Relaxed structures from a DFT study of AlH3(N(CH3)3) adsorbed on Al-terminated θ-CuAl2(001) precovered with 6.2 I per nm²

They can include metastable forms and reference structures, such as a clean host or a free molecule. Learned potentials proposed many of the starting structures, and made any amorphous part.

A slab (Al65C3Cu24H12I9N), relaxed in rev-vdW-DF2 with the first 48 atoms held:
114
Lattice="12.0884 0 0 0 12.0884 0 0 0 30" pbc="T T F"
Al 3.979 0.957 6
Al 10.023 0.957 6
Al 0.957 2.065 6
Al 7.001 2.065 6
Al 5.088 3.979 6
Al 11.132 3.979 6
Al 2.065 5.088 6
Al 8.11 5.088 6
Al 3.979 7.001 6
Al 10.023 7.001 6
Al 0.957 8.11 6
Al 7.001 8.11 6
Al 5.088 10.023 6
Al 11.132 10.023 6
Al 2.065 11.132 6
Al 8.11 11.132 6
Cu 0 0 7.218
Cu 6.044 0 7.218
Cu 3.022 3.022 7.218
Cu 9.066 3.022 7.218
Cu 0 6.044 7.218
Cu 6.044 6.044 7.218
Cu 3.022 9.066 7.218
Cu 9.066 9.066 7.218
Al 2.065 0.957 8.435
Al 8.11 0.957 8.435
Al 5.088 2.065 8.435
Al 11.132 2.065 8.435
Al 0.957 3.979 8.435
Al 7.001 3.979 8.435
Al 3.979 5.088 8.435
Al 10.023 5.088 8.435
Al 2.065 7.001 8.435
Al 8.11 7.001 8.435
Al 5.088 8.11 8.435
Al 11.132 8.11 8.435
Al 0.957 10.023 8.435
Al 7.001 10.023 8.435
Al 3.979 11.132 8.435
Al 10.023 11.132 8.435
Cu 0 0 9.653
Cu 6.044 0 9.653
Cu 3.022 3.022 9.653
Cu 9.066 3.022 9.653
Cu 0 6.044 9.653
Cu 6.044 6.044 9.653
Cu 3.022 9.066 9.653
Cu 9.066 9.066 9.653
Al 3.914 0.892 10.672
Al 8.167 11.194 10.685
Al 2.075 5.119 10.833
Al 8.079 5.078 10.841
Al 3.988 7 10.8
Al 9.998 6.979 10.773
Al 0.97 8.139 10.803
Al 11.163 10.022 10.825
Al 2.042 11.118 10.846
Al 10.04 1.014 10.943
Al 0.937 2.067 10.869
Al 6.969 2.088 10.914
Al 11.133 3.971 10.909
Al 7.006 8.102 10.875
Al 5.128 9.987 10.861
Al 5.058 3.987 10.951
Cu 9.118 9.118 12.028
Cu 12.078 6.096 12.056
Cu 3.07 9.094 12.146
Cu 6.036 12.067 12.076
Cu 12.08 0.004 12.195
Cu 2.932 3.1 12.159
Cu 9.021 3.078 12.224
Cu 6.042 6.008 12.24
Al 4.702 1.788 13.107
Al 8.256 7.086 13.126
Al 11.163 8.175 13.112
Al 3.91 11.238 13.128
Al 0.854 4.03 13.234
Al 1.919 7.064 13.218
Al 1.021 10.061 13.233
Al 7.453 10.469 13.215
Al 11.124 2.057 13.317
Al 10.163 5.186 13.327
Al 8.113 1.033 13.387
Al 1.932 1.089 13.427
Al 3.844 5.101 13.382
Al 4.674 7.743 13.434
Al 10.127 11.028 13.366
Al 7.492 4.491 13.661
H 1.674 7.615 14.885
H 1.54 10.046 14.953
H 4.024 7.934 15.097
I 6.95 8.61 15.148
I 6.142 2.027 15.287
Al 2.675 8.89 15.488
I 11.678 4.971 15.624
I 9.916 1.412 15.695
I 10.555 9.524 15.739
I 4.38 10.941 15.95
I 1.605 1.45 15.994
I 3.805 4.851 16.011
I 7.869 5.132 16.214
H 0.381 7.726 17.114
H 1.736 6.558 17.207
N 2.289 8.589 17.486
C 1.311 7.473 17.637
H 0.791 10.098 17.57
H 3.973 7.317 17.743
C 1.703 9.813 18.11
H 2.422 10.638 18.061
C 3.538 8.212 18.21
H 4.257 9.038 18.163
H 1.101 7.316 18.708
H 1.456 9.596 19.162
H 3.293 7.996 19.262

A slab (Al65C3Cu24H12I9N), relaxed in rev-vdW-DF2 with the first 48 atoms held:
114
Lattice="12.0884 0 0 0 12.0884 0 0 0 30" pbc="T T F"
Al 3.979 0.957 6
Al 10.023 0.957 6
Al 0.957 2.065 6
Al 7.001 2.065 6
Al 5.088 3.979 6
Al 11.132 3.979 6
Al 2.065 5.088 6
Al 8.11 5.088 6
Al 3.979 7.001 6
Al 10.023 7.001 6
Al 0.957 8.11 6
Al 7.001 8.11 6
Al 5.088 10.023 6
Al 11.132 10.023 6
Al 2.065 11.132 6
Al 8.11 11.132 6
Cu 0 0 7.218
Cu 6.044 0 7.218
Cu 3.022 3.022 7.218
Cu 9.066 3.022 7.218
Cu 0 6.044 7.218
Cu 6.044 6.044 7.218
Cu 3.022 9.066 7.218
Cu 9.066 9.066 7.218
Al 2.065 0.957 8.435
Al 8.11 0.957 8.435
Al 5.088 2.065 8.435
Al 11.132 2.065 8.435
Al 0.957 3.979 8.435
Al 7.001 3.979 8.435
Al 3.979 5.088 8.435
Al 10.023 5.088 8.435
Al 2.065 7.001 8.435
Al 8.11 7.001 8.435
Al 5.088 8.11 8.435
Al 11.132 8.11 8.435
Al 0.957 10.023 8.435
Al 7.001 10.023 8.435
Al 3.979 11.132 8.435
Al 10.023 11.132 8.435
Cu 0 0 9.653
Cu 6.044 0 9.653
Cu 3.022 3.022 9.653
Cu 9.066 3.022 9.653
Cu 0 6.044 9.653
Cu 6.044 6.044 9.653
Cu 3.022 9.066 9.653
Cu 9.066 9.066 9.653
Al 5.143 3.931 10.695
Al 9.971 6.947 10.689
Al 3.954 0.946 10.802
Al 10.017 0.935 10.812
Al 11.124 3.942 10.829
Al 8.106 5.068 10.85
Al 2.141 5.164 10.788
Al 6.997 8.113 10.822
Al 0.891 8.159 10.798
Al 2.049 11.129 10.83
Al 8.119 11.155 10.824
Al 0.941 2.037 10.857
Al 7.013 2.076 10.85
Al 3.988 7.024 10.883
Al 5.092 10.034 10.882
Al 11.096 10.031 10.952
Cu 6.002 0.06 12.079
Cu 3.055 3.056 12.057
Cu 6.097 6.035 12.103
Cu 12.068 6.026 12.101
Cu 9.061 3.007 12.159
Cu 2.982 9.107 12.223
Cu 8.993 9.107 12.162
Cu 12.08 12.023 12.239
Al 0.922 3.943 12.923
Al 5.212 8.177 13.03
Al 2.187 0.995 13.13
Al 7.985 0.924 13.207
Al 7.002 3.948 13.242
Al 4.339 4.763 13.188
Al 9.929 5.102 13.175
Al 10.623 7.705 13.207
Al 5.017 2.039 13.301
Al 1.734 7.283 13.307
Al 7.004 10.164 13.253
Al 4.123 11.177 13.338
Al 10.694 1.664 13.441
Al 7.933 7.085 13.434
Al 9.922 11.092 13.383
Al 1.453 10.509 13.646
H 7.675 1.404 14.887
H 7.486 3.817 15.006
H 10.008 1.811 15.099
I 0.863 2.456 15.219
I 3.284 6.096 15.269
I 12.051 7.978 15.401
Al 8.624 2.679 15.561
I 5.613 10.638 15.623
I 4.508 2.315 15.924
I 10.299 4.795 15.981
I 7.229 7.145 15.966
I 9.807 10.774 16.006
I 1.832 10.996 16.222
H 6.531 1.237 17.344
H 8.009 0.231 17.377
N 8.349 2.321 17.571
H 6.684 3.633 17.708
C 7.512 1.106 17.81
H 10.175 1.25 17.765
H 8.265 4.396 18.06
C 9.662 2.095 18.245
H 10.283 2.995 18.171
C 7.66 3.491 18.192
H 7.392 0.966 18.897
H 9.482 1.86 19.306
H 7.513 3.294 19.266

A slab (Al65C3Cu24H12I9N), relaxed in rev-vdW-DF2 with the first 48 atoms held:
114
Lattice="12.0884 0 0 0 12.0884 0 0 0 30" pbc="T T F"
Al 3.979 0.957 6
Al 10.023 0.957 6
Al 0.957 2.065 6
Al 7.001 2.065 6
Al 5.088 3.979 6
Al 11.132 3.979 6
Al 2.065 5.088 6
Al 8.11 5.088 6
Al 3.979 7.001 6
Al 10.023 7.001 6
Al 0.957 8.11 6
Al 7.001 8.11 6
Al 5.088 10.023 6
Al 11.132 10.023 6
Al 2.065 11.132 6
Al 8.11 11.132 6
Cu 0 0 7.218
Cu 6.044 0 7.218
Cu 3.022 3.022 7.218
Cu 9.066 3.022 7.218
Cu 0 6.044 7.218
Cu 6.044 6.044 7.218
Cu 3.022 9.066 7.218
Cu 9.066 9.066 7.218
Al 2.065 0.957 8.435
Al 8.11 0.957 8.435
Al 5.088 2.065 8.435
Al 11.132 2.065 8.435
Al 0.957 3.979 8.435
Al 7.001 3.979 8.435
Al 3.979 5.088 8.435
Al 10.023 5.088 8.435
Al 2.065 7.001 8.435
Al 8.11 7.001 8.435
Al 5.088 8.11 8.435
Al 11.132 8.11 8.435
Al 0.957 10.023 8.435
Al 7.001 10.023 8.435
Al 3.979 11.132 8.435
Al 10.023 11.132 8.435
Cu 0 0 9.653
Cu 6.044 0 9.653
Cu 3.022 3.022 9.653
Cu 9.066 3.022 9.653
Cu 0 6.044 9.653
Cu 6.044 6.044 9.653
Cu 3.022 9.066 9.653
Cu 9.066 9.066 9.653
Al 3.941 6.947 10.729
Al 9.992 6.976 10.714
Al 2.123 11.176 10.687
Al 0.923 2.112 10.84
Al 5.134 3.927 10.832
Al 8.135 11.158 10.757
Al 3.983 0.969 10.886
Al 10.037 1.005 10.868
Al 7.007 2.011 10.889
Al 11.107 3.987 10.889
Al 2.021 5.058 10.888
Al 8.128 5.087 10.87
Al 0.934 8.114 10.911
Al 7.002 8.12 10.859
Al 5.097 9.989 10.861
Al 11.164 10.008 10.905
Cu 12.084 0.066 12.097
Cu 3.014 3.026 12.114
Cu 6.078 6.048 12.064
Cu 12.06 6.022 12.136
Cu 3.035 9.001 12.126
Cu 9.055 9.084 12.114
Cu 9.056 3.006 12.215
Cu 6.003 12.026 12.184
Al 6.886 3.888 13.124
Al 1.228 10.332 13.121
Al 9.925 11.359 13.052
Al 2.041 0.974 13.228
Al 4.064 5.011 13.188
Al 2.116 6.855 13.158
Al 10.781 7.776 13.222
Al 3.931 11.058 13.223
Al 0.959 3.988 13.328
Al 8.047 7.015 13.288
Al 4.828 7.785 13.258
Al 7.341 10.311 13.345
Al 4.931 1.924 13.378
Al 11.162 2.086 13.395
Al 10.014 5.036 13.392
Al 7.923 1.075 13.456
H 6.145 9.064 13.881
H 7.287 7.281 14.915
H 4.885 7.504 14.983
I 0.036 9.127 15.233
I 5.499 4.596 15.511
I 2.977 1.71 15.667
I 1.617 5.47 15.661
Al 6.183 8.403 15.688
I 11.057 0.976 15.803
I 7.165 1.392 15.942
I 9.814 4.896 16.003
I 4.315 10.387 15.962
I 8.356 9.921 16.052
H 7.006 5.972 17.342
H 4.507 6.384 17.276
N 6.019 7.829 17.71
H 8.073 7.308 17.844
H 3.903 7.983 17.793
C 7.094 6.837 18.007
C 4.677 7.223 17.959
H 5.414 9.717 18.5
H 7.17 9.398 18.581
C 6.176 8.95 18.682
H 4.627 6.864 18.999
H 7.011 6.508 19.055
H 6.056 8.548 19.701

A slab (Al65C3Cu24H12I9N), relaxed in rev-vdW-DF2 with the first 48 atoms held:
114
Lattice="12.0884 0 0 0 12.0884 0 0 0 30" pbc="T T F"
Al 3.979 0.957 6
Al 10.023 0.957 6
Al 0.957 2.065 6
Al 7.001 2.065 6
Al 5.088 3.979 6
Al 11.132 3.979 6
Al 2.065 5.088 6
Al 8.11 5.088 6
Al 3.979 7.001 6
Al 10.023 7.001 6
Al 0.957 8.11 6
Al 7.001 8.11 6
Al 5.088 10.023 6
Al 11.132 10.023 6
Al 2.065 11.132 6
Al 8.11 11.132 6
Cu 0 0 7.218
Cu 6.044 0 7.218
Cu 3.022 3.022 7.218
Cu 9.066 3.022 7.218
Cu 0 6.044 7.218
Cu 6.044 6.044 7.218
Cu 3.022 9.066 7.218
Cu 9.066 9.066 7.218
Al 2.065 0.957 8.435
Al 8.11 0.957 8.435
Al 5.088 2.065 8.435
Al 11.132 2.065 8.435
Al 0.957 3.979 8.435
Al 7.001 3.979 8.435
Al 3.979 5.088 8.435
Al 10.023 5.088 8.435
Al 2.065 7.001 8.435
Al 8.11 7.001 8.435
Al 5.088 8.11 8.435
Al 11.132 8.11 8.435
Al 0.957 10.023 8.435
Al 7.001 10.023 8.435
Al 3.979 11.132 8.435
Al 10.023 11.132 8.435
Cu 0 0 9.653
Cu 6.044 0 9.653
Cu 3.022 3.022 9.653
Cu 9.066 3.022 9.653
Cu 0 6.044 9.653
Cu 6.044 6.044 9.653
Cu 3.022 9.066 9.653
Cu 9.066 9.066 9.653
Al 5.125 3.932 10.696
Al 3.992 0.944 10.835
Al 11.122 4.002 10.842
Al 8.107 5.081 10.841
Al 10.025 6.981 10.807
Al 6.989 8.129 10.808
Al 0.958 8.15 10.76
Al 8.099 11.132 10.85
Al 2.094 11.152 10.812
Al 9.997 0.975 10.935
Al 0.927 2.072 10.883
Al 7.011 2.072 10.856
Al 2.097 5.082 10.866
Al 3.978 6.983 10.904
Al 5.094 10.044 10.855
Al 11.124 10.037 10.865
Cu 3.025 2.935 12.097
Cu 6.067 6.035 12.118
Cu 0.042 6.107 12.117
Cu 9.05 9.056 12.111
Cu 6.044 0.034 12.162
Cu 12.038 0.039 12.157
Cu 9.065 3.079 12.167
Cu 3.075 9.053 12.155
Al 0.888 3.945 13.116
Al 8.287 6.848 13.07
Al 5.29 8.205 13.119
Al 8.113 0.962 13.246
Al 4.377 4.66 13.21
Al 11.153 8.21 13.175
Al 1.062 10.201 13.221
Al 2.069 0.925 13.284
Al 4.006 11.145 13.277
Al 10.022 11.056 13.275
Al 5.044 1.961 13.43
Al 7.068 4.018 13.399
Al 1.702 7.435 13.42
Al 7.134 10.18 13.419
Al 11.084 2.049 13.458
Al 10.274 5.008 13.466
H 1.601 10.385 14.885
H 3.987 10.589 14.997
I 2.538 5.087 15.142
H 1.842 8.047 15.099
Al 2.885 9.374 15.456
I 9.364 1.551 15.628
I 10.696 9.502 15.635
I 1.023 1.582 15.687
I 4.906 7.64 15.825
I 7.216 4.831 15.892
I 4.822 1.64 16.018
I 11.02 5.295 15.995
I 7.157 10.6 15.996
H 0.766 10.721 17.115
H 2.222 11.721 17.399
H 0.932 8.272 17.485
N 2.564 9.637 17.484
C 1.684 10.817 17.706
H 2.527 7.54 17.849
H 4.367 10.722 17.793
C 1.886 8.417 18.01
H 4.454 8.994 18.244
C 3.82 9.886 18.252
H 1.43 10.887 18.776
H 1.695 8.541 19.088
H 3.557 10.141 19.291

A slab (Al65C3Cu24H12I9N), relaxed in rev-vdW-DF2 with the first 48 atoms held:
114
Lattice="12.0884 0 0 0 12.0884 0 0 0 30" pbc="T T F"
Al 3.979 0.957 6
Al 10.023 0.957 6
Al 0.957 2.065 6
Al 7.001 2.065 6
Al 5.088 3.979 6
Al 11.132 3.979 6
Al 2.065 5.088 6
Al 8.11 5.088 6
Al 3.979 7.001 6
Al 10.023 7.001 6
Al 0.957 8.11 6
Al 7.001 8.11 6
Al 5.088 10.023 6
Al 11.132 10.023 6
Al 2.065 11.132 6
Al 8.11 11.132 6
Cu 0 0 7.218
Cu 6.044 0 7.218
Cu 3.022 3.022 7.218
Cu 9.066 3.022 7.218
Cu 0 6.044 7.218
Cu 6.044 6.044 7.218
Cu 3.022 9.066 7.218
Cu 9.066 9.066 7.218
Al 2.065 0.957 8.435
Al 8.11 0.957 8.435
Al 5.088 2.065 8.435
Al 11.132 2.065 8.435
Al 0.957 3.979 8.435
Al 7.001 3.979 8.435
Al 3.979 5.088 8.435
Al 10.023 5.088 8.435
Al 2.065 7.001 8.435
Al 8.11 7.001 8.435
Al 5.088 8.11 8.435
Al 11.132 8.11 8.435
Al 0.957 10.023 8.435
Al 7.001 10.023 8.435
Al 3.979 11.132 8.435
Al 10.023 11.132 8.435
Cu 0 0 9.653
Cu 6.044 0 9.653
Cu 3.022 3.022 9.653
Cu 9.066 3.022 9.653
Cu 0 6.044 9.653
Cu 6.044 6.044 9.653
Cu 3.022 9.066 9.653
Cu 9.066 9.066 9.653
Al 5.143 3.931 10.695
Al 9.971 6.947 10.689
Al 3.954 0.946 10.802
Al 10.017 0.934 10.811
Al 11.124 3.942 10.828
Al 8.106 5.067 10.85
Al 2.141 5.164 10.788
Al 6.997 8.113 10.822
Al 0.891 8.158 10.798
Al 2.049 11.128 10.83
Al 8.119 11.155 10.824
Al 0.941 2.037 10.857
Al 7.013 2.076 10.85
Al 3.988 7.023 10.883
Al 5.092 10.034 10.882
Al 11.096 10.03 10.952
Cu 6.002 0.059 12.079
Cu 3.056 3.056 12.057
Cu 6.097 6.034 12.103
Cu 12.068 6.025 12.101
Cu 9.061 3.006 12.159
Cu 2.982 9.106 12.223
Cu 8.993 9.105 12.161
Cu 12.08 12.023 12.238
Al 0.922 3.943 12.923
Al 5.212 8.176 13.031
Al 2.186 0.995 13.13
Al 7.985 0.923 13.206
Al 7.003 3.948 13.243
Al 4.339 4.762 13.188
Al 9.929 5.1 13.176
Al 10.622 7.702 13.209
Al 5.018 2.038 13.301
Al 1.735 7.28 13.306
Al 7.004 10.162 13.253
Al 4.121 11.177 13.336
Al 10.694 1.663 13.44
Al 7.932 7.084 13.435
Al 9.921 11.09 13.38
Al 1.452 10.508 13.645
H 7.674 1.401 14.885
H 7.486 3.812 15.008
H 10.009 1.805 15.097
I 0.866 2.455 15.218
I 3.286 6.095 15.27
I 12.052 7.971 15.402
Al 8.624 2.675 15.56
I 5.606 10.635 15.622
I 4.512 2.32 15.925
I 10.299 4.79 15.984
I 7.228 7.14 15.967
I 9.798 10.759 16.001
I 1.826 10.995 16.222
H 7.981 0.222 17.35
H 6.52 1.256 17.363
N 8.361 2.303 17.57
H 10.168 1.199 17.742
H 6.72 3.644 17.729
C 7.508 1.099 17.807
H 10.316 2.941 18.144
H 8.315 4.372 18.089
C 9.678 2.053 18.227
C 7.694 3.477 18.209
H 7.408 0.944 18.893
H 9.507 1.822 19.291
H 7.545 3.267 19.28

A slab (Al65C3Cu24H12I9N), relaxed in rev-vdW-DF2 with the first 48 atoms held:
114
Lattice="12.0884 0 0 0 12.0884 0 0 0 30" pbc="T T F"
Al 3.979 0.957 6
Al 10.023 0.957 6
Al 0.957 2.065 6
Al 7.001 2.065 6
Al 5.088 3.979 6
Al 11.132 3.979 6
Al 2.065 5.088 6
Al 8.11 5.088 6
Al 3.979 7.001 6
Al 10.023 7.001 6
Al 0.957 8.11 6
Al 7.001 8.11 6
Al 5.088 10.023 6
Al 11.132 10.023 6
Al 2.065 11.132 6
Al 8.11 11.132 6
Cu 0 0 7.218
Cu 6.044 0 7.218
Cu 3.022 3.022 7.218
Cu 9.066 3.022 7.218
Cu 0 6.044 7.218
Cu 6.044 6.044 7.218
Cu 3.022 9.066 7.218
Cu 9.066 9.066 7.218
Al 2.065 0.957 8.435
Al 8.11 0.957 8.435
Al 5.088 2.065 8.435
Al 11.132 2.065 8.435
Al 0.957 3.979 8.435
Al 7.001 3.979 8.435
Al 3.979 5.088 8.435
Al 10.023 5.088 8.435
Al 2.065 7.001 8.435
Al 8.11 7.001 8.435
Al 5.088 8.11 8.435
Al 11.132 8.11 8.435
Al 0.957 10.023 8.435
Al 7.001 10.023 8.435
Al 3.979 11.132 8.435
Al 10.023 11.132 8.435
Cu 0 0 9.653
Cu 6.044 0 9.653
Cu 3.022 3.022 9.653
Cu 9.066 3.022 9.653
Cu 0 6.044 9.653
Cu 6.044 6.044 9.653
Cu 3.022 9.066 9.653
Cu 9.066 9.066 9.653
Al 5.124 3.951 10.714
Al 0.928 8.15 10.712
Al 8.174 11.197 10.697
Al 3.946 0.951 10.803
Al 3.913 6.936 10.79
Al 10.014 6.968 10.807
Al 0.95 2.055 10.89
Al 7.01 2.066 10.927
Al 11.123 3.973 10.891
Al 2.054 5.074 10.897
Al 8.107 5.062 10.861
Al 7.013 8.133 10.855
Al 5.114 10.036 10.857
Al 11.128 10.033 10.926
Al 2.039 11.13 10.856
Al 10.054 0.987 10.963
Cu 6.037 0.032 12.076
Cu 3.023 3.027 12.117
Cu 0.011 6.05 12.113
Cu 6.063 6.063 12.091
Cu 3.044 9.09 12.092
Cu 9.089 9.057 12.074
Cu 9.029 3.007 12.258
Cu 12.074 12.048 12.26
Al 5.084 8.105 12.99
Al 3.856 11.311 13.049
Al 8.275 6.879 13.063
Al 0.875 3.901 13.178
Al 4.37 4.731 13.245
Al 1.722 7.39 13.242
Al 11.151 8.151 13.226
Al 7.385 10.412 13.197
Al 5.12 2.07 13.253
Al 1.99 1.116 13.442
Al 11.098 2.029 13.37
Al 7.083 4.146 13.435
Al 10.177 5.024 13.426
Al 1.139 10.113 13.445
Al 8.026 0.982 13.474
Al 10.044 11.045 13.466
I 3.115 6.126 15.236
I 6.117 9.178 15.247
I 10.265 9.197 15.624
I 6.238 1.243 15.655
I 10.283 1.216 15.782
I 11.215 5.109 15.848
I 2.11 2.11 15.876
I 7.216 5.115 15.887
I 2.013 10.193 15.933
H 8.073 11.111 17.358
H 10.78 11.366 18.136
H 9.266 1.071 18.769
Al 7.94 10.429 18.815
H 8.371 8.88 18.904
H 10.918 9.914 19.167
C 10.785 11.003 19.172
H 6.691 10.911 19.709
H 11.62 11.476 19.717
C 9.284 0.715 19.807
N 9.491 11.335 19.82
H 8.322 0.948 20.282
H 10.099 1.222 20.351
H 9.634 9.755 21.216
C 9.498 10.844 21.218
H 8.538 11.085 21.691
H 10.319 11.316 21.785

A slab (Al64Cu24I9), relaxed in rev-vdW-DF2 with the first 48 atoms held:
97
Lattice="12.0884 0 0 0 12.0884 0 0 0 30" pbc="T T F"
Al 3.979 0.957 6
Al 10.023 0.957 6
Al 0.957 2.065 6
Al 7.001 2.065 6
Al 5.088 3.979 6
Al 11.132 3.979 6
Al 2.065 5.088 6
Al 8.11 5.088 6
Al 3.979 7.001 6
Al 10.023 7.001 6
Al 0.957 8.11 6
Al 7.001 8.11 6
Al 5.088 10.023 6
Al 11.132 10.023 6
Al 2.065 11.132 6
Al 8.11 11.132 6
Cu 0 0 7.218
Cu 6.044 0 7.218
Cu 3.022 3.022 7.218
Cu 9.066 3.022 7.218
Cu 0 6.044 7.218
Cu 6.044 6.044 7.218
Cu 3.022 9.066 7.218
Cu 9.066 9.066 7.218
Al 2.065 0.957 8.435
Al 8.11 0.957 8.435
Al 5.088 2.065 8.435
Al 11.132 2.065 8.435
Al 0.957 3.979 8.435
Al 7.001 3.979 8.435
Al 3.979 5.088 8.435
Al 10.023 5.088 8.435
Al 2.065 7.001 8.435
Al 8.11 7.001 8.435
Al 5.088 8.11 8.435
Al 11.132 8.11 8.435
Al 0.957 10.023 8.435
Al 7.001 10.023 8.435
Al 3.979 11.132 8.435
Al 10.023 11.132 8.435
Cu 0 0 9.653
Cu 6.044 0 9.653
Cu 3.022 3.022 9.653
Cu 9.066 3.022 9.653
Cu 0 6.044 9.653
Cu 6.044 6.044 9.653
Cu 3.022 9.066 9.653
Cu 9.066 9.066 9.653
Al 9.967 6.943 10.696
Al 2.113 11.189 10.694
Al 10.006 0.978 10.805
Al 3.962 6.966 10.756
Al 8.098 11.152 10.793
Al 4.001 0.983 10.934
Al 6.996 2.048 10.875
Al 0.952 2.084 10.908
Al 5.114 3.967 10.934
Al 11.123 3.982 10.866
Al 2.069 5.041 10.88
Al 8.101 5.069 10.88
Al 0.922 8.117 10.862
Al 7.008 8.126 10.863
Al 5.074 9.999 10.877
Al 11.158 10.026 10.862
Cu 12.066 0.042 12.078
Cu 0.024 6.019 12.126
Cu 6.093 6.081 12.135
Cu 2.977 9.06 12.054
Cu 9.094 9.098 12.053
Cu 3.03 2.999 12.225
Cu 9.05 3.045 12.196
Cu 6.012 12.027 12.225
Al 2.232 6.872 13.041
Al 9.841 11.332 12.994
Al 10.884 7.845 13.13
Al 11.148 2.11 13.239
Al 4.926 8.039 13.239
Al 7.039 9.934 13.211
Al 1.299 10.426 13.198
Al 5.094 2.014 13.337
Al 6.966 3.973 13.281
Al 8.149 7.075 13.282
Al 0.994 4.043 13.354
Al 10.094 5.04 13.4
Al 3.989 10.993 13.404
Al 1.974 1.022 13.537
Al 7.919 1.134 13.493
Al 4.152 5.029 13.46
I 0.005 9.103 15.205
I 7.924 8.648 15.6
I 0.042 1.259 15.682
I 4.009 1.332 15.728
I 5.824 4.911 15.694
I 1.816 5.018 15.731
I 4.17 9.329 15.678
I 9.99 4.888 15.982
I 7.935 1.091 16.07
